When monoclinic NbTaAlLaO$_{8}$ (#3) is calculated with HSE12 (remark: doubtful: it includes the strain energy of another functional's geometry), the energy of mixing from LaAlTa2O8 and LaAlNb2O8 in the P2 structure is -2.335 meV/atom.